At the HSE06@PBE level, K2HfF6 in Fm-3m shows a computed band gap of 9.44 eV.